Simulation summary

compound; symmetry; functional; result; measured
rhombohedral Sc3Zr2N4 (scandium zirconium nitride); R-3m; DFT-r2SCAN; enthalpy of formation -1.87 eV/atom; -
CdS; C2/m; DFT-HSE06; calculated electronic band gap 2.27 eV; CdS (P63mc): band gap 2.42 eV (bulk)
ErPt3; Pm-3m; DFT-r2SCAN; "shear elastic modulus 82 GPa; elastic modulus (E) 217 GPa"; -
W3Ge; P4/nmm; DFT-r2SCAN; enthalpy of formation 0.05 eV/atom; -